Calculated properties

Q: What does WC give for a (010)-oriented Sn₂ZnSr surface (space group P2₁/m) (film 9.0 angstroms in thickness) (remark: doubtful)?
A: The density of states within about 0.2 eV of the Fermi level is 0.356 states/eV per atom.

Task: estimate the LDA result for a neutral Mg-site vacancy (site 3 of 3) in ordered Mg₀.₇₅Zn₀.₂₅O (space group C2/m) (32-atom host supercell) (remark: doubtful: the moment doesn't fit the electron count, so bands are partly filled on this k-mesh).
Answer: net spin moment of the cell 1.323 μB and largest spin moment on one atom 0.170 μB

Q: What does r2SCAN give for Hf substituting for Y in YCuO3 (space group Pnma) (1 in 8) (remark: doubtful)?
A: The substitution energy is -1.05 eV.

Q: What does r2SCAN give for TaCo5 (space group Cmmm)?
A: The lattice constant a is 3.560 Å, the lattice constant b is 10.99 Å, the lattice constant c is 3.575 Å, the density is 11.29 g/cm³, the mean distance to the nearest neighbour is 2.457 Å and the shortest distance between two atoms is 2.419 Å.

Task: estimate the HSE03 result for a neutral Nb-site vacancy (site 1 of 4) in Nb₂TaCN₂ (space group P3m1) (48-atom host supercell).
Answer: density of states within about 0.4 eV of the Fermi level 0.262 states/eV per atom

Task: estimate the r2SCAN result for Cl substituting for Te (site 1 of 5) in ordered Cd₀.₁₂₅Hg₀.₈₇₅S₀.₃₇₅Te₀.₆₂₅ (space group P1) (substitution level 1/10).
Answer: theoretical gap between filled and empty levels 0.000 eV

Task: estimate the LDA result for O substituting for F (site 2 of 4) in BaBr2F8 (space group I-4) (1 in 32).
Answer: theoretical widest gap near the Fermi level 2.378 eV and theoretical gap between filled and empty levels 0.691 eV

Task: estimate the r2SCAN result for Zr substituting for Al in monoclinic aluminum niobate (space group C2/m) (substitution level 1/6).
Answer: lattice constant a 12.25 Å, lattice constant b 3.806 Å, lattice constant c 6.579 Å, mean distance from the doped site to its 6 nearest neighbours 2.080 Å and change in volume per atom 3.654 %

Task: estimate the r2SCAN+rVV10 result for a (010)-oriented NbAlSc₂O₇ surface (space group Cm) (film 13.3 angstroms in thickness).
Answer: theoretical smallest direct gap 4.184 eV

Task: estimate the PBEsol result for a neutral F-site vacancy in VInCaF₆ (space group P312) (27-atom host supercell).
Answer: largest shift of a host atom 0.631 Å

Task: estimate the r2SCAN+SOC result for a neutral La-site vacancy in ZnLa₂Ca (space group P4/mmm) (32-atom supercell, referenced to the pure elements).
Answer: defect formation energy 1.45 eV

Task: estimate the r2SCAN result for Ta₃HfN₆ (space group P2₁/m).
Answer: density of states within about 0.4 eV of the Fermi level 0.216 states/eV per atom

Q: What does PBEsol give for a neutral Co vacancy in Co3GaAl3 (space group R-3m) (28-atom cell)?
A: The mean outward shift of the defect site's first shell of neighbours is -0.007 Å and the largest shift of a host atom is 0.076 Å.

Task: estimate the r2SCAN+rVV10 result for a neutral Co-site vacancy (6-fold site) in NiCo₅S₈ (space group I-4m2) (28-atom host supercell).
Answer: density of states within about 0.4 eV of the Fermi level 0.565 states/eV per atom

Q: What does AM05 give for Cr substituting for Ag in stannite-type silver zinc tin sulfide (x_Cr = 10%) (remark: doubtful: the moment doesn't fit the electron count, so bands are partly filled on this k-mesh)?
A: The net spin moment of the cell is 4.751 μB and the largest spin moment on one atom is 3.714 μB.

Q: What does r2SCAN+D3(BJ) give for In substituting for Hg in HgAg₂GeS₃Se (space group Cm) (substitution level 1/4)?
A: The theoretical widest gap near the Fermi level is 0.340 eV and the theoretical gap between filled and empty levels is 0.000 eV.